First-principles data

transition-state theory on HSE06-D3(BJ)//r2SCAN+rVV10 gives the reaction H* + H* → H2(g) (recombinative desorption) at two bonded surface atoms (Sc-H and N-H) on GaN (10-10) surface, otherwise clean (1.32 nm² cell) (remark: r2SCAN+rVV10 missed its lab check on barriers) a common logarithm of the reaction rate constant over the barrier (s⁻¹) at T = 700 °C of 8.1, a common logarithm of the reaction rate constant over the barrier (s⁻¹) at T = 900 °C of 8.9 and a common logarithm of the reaction rate constant over the barrier (s⁻¹) at T = 1100 °C of 9.4.

transition-state theory on rev-vdW-DF2//r2SCAN+rVV10 predicts that the etch step *NbOF + *F → NbOF2(g) (the Nb is an adatom, and takes F from the terrace) on Nb(110) bearing 7.3 terrace F per nm² (1.23 nm² cell) (remark: not checked against measurements; a higher saddle may lie on the way; a structure isn't fully relaxed; its electronic state is in doubt; the products lie above the transition state) has a log10(k [s⁻¹]) of the activated step at 25 °C of 5.7, a log10(k [s⁻¹]) of the activated step at 250 °C of 9.2 and a log10(k [s⁻¹]) of the activated step at 600 °C of 11.0.

transition-state theory on rev-vdW-DF2//r2SCAN+rVV10 predicts that the reaction N-SiH2(NEt2)* + NH3 + NH3 → N-SiH2(NH2)* + HNEt2 + NH3 (co-reactant's ligand exchange; following N-H* + SiH2(NEt2)2 → N-SiH2(NEt2)* + HNEt2; the grafted Si is bonded to one NH of the surface) on β-Si3N4(0001) with 6.0 NH2 and 6.0 NH per nm² (1.50 nm² cell) (remark: r2SCAN+rVV10 missed its lab check on barriers) has a log10(k_f/s⁻¹) at 100 °C starting from the adsorbed pre-reaction complex of -5.6, a log10(k_f/s⁻¹) at 200 °C starting from the adsorbed pre-reaction complex of -2.7, a log10(k_f/s⁻¹) at 300 °C starting from the adsorbed pre-reaction complex of -0.9 and a log10(k_f/s⁻¹) at 400 °C starting from the adsorbed pre-reaction complex of 0.4.

transition-state theory on HSE06-D3(BJ)//r2SCAN+rVV10 gives the reaction Si-H* + ZrI4 → Si-ZrI3* + HI (ligand exchange on a hydrogen-ended surface) on H:Si(100)-2×1 with both atoms of every dimer singly terminated (1.18 nm² cell) (remark: not checked against measurements) a log10(k_f/s⁻¹) at 300 °C starting from the adsorbed pre-reaction complex of 0.1 and a log10(k_f/s⁻¹) at 400 °C starting from the adsorbed pre-reaction complex of 2.0.

transition-state theory on HSE06-D3(BJ)//r2SCAN+rVV10 predicts that the etch step (*Ge)GeH3 + *Ge-H → *Ge + *Ge + GeH4(g) (GeH4 leaving, with a neighbour's H; once the site has reacted with 2 H2) on (111) surface of germanium with every outermost atom terminated by a single hydrogen atom (1.25 nm² cell) (remark: r2SCAN+rVV10 missed its lab check on barriers) has a decadic logarithm of the rate coefficient in s⁻¹ for passage over the barrier at 25 °C of -8.4, a decadic logarithm of the rate coefficient in s⁻¹ for passage over the barrier at 250 °C of 1.2 and a decadic logarithm of the rate coefficient in s⁻¹ for passage over the barrier at 600 °C of 6.3.

transition-state theory on HSE06-D3(BJ)//r2SCAN+rVV10 with a ωB97M-V cluster correction gives the reaction H* + H* → H2(g) (recombinative desorption) at two top atoms that face each other across a trough (Ge-H and Sn-H) on Ge(110) surface covered with adsorbed hydrogen (1.36 nm² cell) (remark: r2SCAN+rVV10 missed its lab check on barriers) a common logarithm of the reaction rate constant over the barrier (s⁻¹) at T = 300 °C of -0.9, a common logarithm of the reaction rate constant over the barrier (s⁻¹) at T = 400 °C of 1.4 and a common logarithm of the reaction rate constant over the barrier (s⁻¹) at T = 500 °C of 3.1.

transition-state theory on HSE06-D3(BJ)//r2SCAN+rVV10 gives the reaction O-H* + SnBr4 → O-SnBr3* + HBr (first ligand exchange) on hydroxylated In2O3 (bixbyite) (111), 3.4 bridging OH/nm^2 (1.78 nm² cell) (remark: r2SCAN+rVV10 missed its lab check on barriers; a lower path may exist; the products lie above the transition state; the saddle may be that of another motion) a log10 k_int (k_int in s⁻¹, from an intermediate) at 100 °C of -11.0, a log10 k_int (k_int in s⁻¹, from an intermediate) at 200 °C of -5.8, a log10 k_int (k_int in s⁻¹, from an intermediate) at 300 °C of -2.5 and a log10 k_int (k_int in s⁻¹, from an intermediate) at 400 °C of -0.1.

transition-state theory on rev-vdW-DF2//r2SCAN+rVV10 gives the reaction PH2C(CH3)3(g) → PHC(CH3)3* + H* (dissociative adsorption; PHC(CH3)3 goes to the Ga atom and H to the P atom) at two bonded surface atoms (bare Ga and bare P) on clean GaP(110) (1.25 nm² cell) (remark: r2SCAN+rVV10 missed its lab check on barriers) a log10(k_f/s⁻¹) at 400 °C starting from the adsorbed pre-reaction complex of 4.3, a log10(k_f/s⁻¹) at 550 °C starting from the adsorbed pre-reaction complex of 5.9 and a log10(k_f/s⁻¹) at 700 °C starting from the adsorbed pre-reaction complex of 7.0.

transition-state theory on HSE06-D3(BJ)//r2SCAN+rVV10 gives the reaction O-SnMe(NMe2)2* + O3 → O-Sn(NMe2)2(OOOMe)* (oxidant's insertion; following O-H* + SnMe(NMe2)3 → O-SnMe(NMe2)2* + HNMe2; the grafted Sn is bonded to one O of the surface) on hydroxylated (101) surface of α-cristobalite SiO2, 4.9 OH nm⁻², all single silanols (1.63 nm² cell) (remark: not checked against measurements; a spin crossing wasn't calculated; a structure isn't fully relaxed; its electronic state is in doubt; one determinant describes ozone poorly; the surface has already gained unpaired spins) a lg(k/s⁻¹), adsorbed state → TS, at 100 °C of -3.5, a lg(k/s⁻¹), adsorbed state → TS, at 200 °C of -0.1, a lg(k/s⁻¹), adsorbed state → TS, at 300 °C of 2.2 and a lg(k/s⁻¹), adsorbed state → TS, at 400 °C of 3.8.

transition-state theory on rev-vdW-DF2//r2SCAN+rVV10 gives the reaction O-H* + O-AlMeCl* → (O)2AlCl* + CH4 (later ligand exchange; following O-H* + AlMe2Cl → O-AlMeCl* + CH4; the grafted Al is bonded to one O and one OH of the surface) on hydroxylated h-La2O3(0001) with 10.0 OH/nm² (1.20 nm² cell) (remark: r2SCAN+rVV10 missed its lab check on barriers) a common logarithm of the reaction rate constant over the barrier (s⁻¹) at T = 100 °C of -9.5, a common logarithm of the reaction rate constant over the barrier (s⁻¹) at T = 200 °C of -4.7, a common logarithm of the reaction rate constant over the barrier (s⁻¹) at T = 300 °C of -1.7 and a common logarithm of the reaction rate constant over the barrier (s⁻¹) at T = 400 °C of 0.5.

transition-state theory on r2SCAN+rVV10 predicts that the reaction Ni(CO)4 → Ni(CO)3* + CO* (dissociative adsorption) on clean (111) surface of Al (1.10 nm² cell) (remark: this method missed its lab check on barriers; the saddle may be that of another motion) has a log10 k_int (k_int in s⁻¹, from an intermediate) at 400 °C of 11.9.

transition-state theory on r2SCAN+rVV10 gives the reaction O-H* + InMe3 → O-InMe2* + CH4 (first ligand exchange) on hydroxylated Y2O3 (bixbyite) (111), 3.1 bridging OH/nm^2 (1.94 nm² cell) (remark: this method missed its lab check on barriers) a lg(k/s⁻¹), adsorbed state → TS, at 100 °C of -2.8, a lg(k/s⁻¹), adsorbed state → TS, at 200 °C of 0.5, a lg(k/s⁻¹), adsorbed state → TS, at 300 °C of 2.7 and a lg(k/s⁻¹), adsorbed state → TS, at 400 °C of 4.2.

transition-state theory on ωB97M-V//r2SCAN+rVV10 predicts that the reaction NH3(g) → NH2* + H* (dissociative adsorption; NH2 goes to the Ga atom and H to the N atom) at two top atoms that face each other across a trough (bare Ga and bare N) on unpassivated clean GaN(10-10) surface (1.32 nm² cell) (remark: r2SCAN+rVV10 missed its lab check on barriers) has a lg(k/s⁻¹), adsorbed state → TS, at 700 °C of 11.9, a lg(k/s⁻¹), adsorbed state → TS, at 900 °C of 12.1 and a lg(k/s⁻¹), adsorbed state → TS, at 1100 °C of 12.3.

transition-state theory on r2SCAN+rVV10 gives the reaction SiH3(NiPr2) → SiH3* + NiPr2* (dissociative adsorption) on adsorbate-free anatase TiO2(101) (1.16 nm² cell) (remark: this method missed its lab check on barriers) a log10(k_f/s⁻¹) at 100 °C starting from the adsorbed pre-reaction complex of 4.6, a log10(k_f/s⁻¹) at 200 °C starting from the adsorbed pre-reaction complex of 6.3, a log10(k_f/s⁻¹) at 300 °C starting from the adsorbed pre-reaction complex of 7.4 and a log10(k_f/s⁻¹) at 400 °C starting from the adsorbed pre-reaction complex of 8.1.

transition-state theory on ωB97M-V//r2SCAN+rVV10 gives the ligand transfer F* + Hhfac → hfac* + HF, which hands hfac to a top Ga atom (originally bonded to 5 F) on 5-coordinated surface site of GaF3 (01-12) (2.01 nm² cell) (remark: r2SCAN+rVV10 missed its lab check on barriers; a lower path may exist) a log10 of the rate coefficient in s⁻¹ for crossing the activation barrier from the adsorbed state, 150 °C of -6.0, a log10 of the rate coefficient in s⁻¹ for crossing the activation barrier from the adsorbed state, 250 °C of -2.4 and a log10 of the rate coefficient in s⁻¹ for crossing the activation barrier from the adsorbed state, 350 °C of 0.1.

transition-state theory on rev-vdW-DF2//r2SCAN+rVV10 gives the reaction BCl3 → BCl2* + Cl* (dissociative adsorption) on bare m-HfO2(-111) (1.31 nm² cell) (remark: r2SCAN+rVV10 missed its lab check on barriers) a log10(k_f/s⁻¹) at 100 °C starting from the adsorbed pre-reaction complex of 10.7, a log10(k_f/s⁻¹) at 200 °C starting from the adsorbed pre-reaction complex of 11.2, a log10(k_f/s⁻¹) at 300 °C starting from the adsorbed pre-reaction complex of 11.5 and a log10(k_f/s⁻¹) at 400 °C starting from the adsorbed pre-reaction complex of 11.7.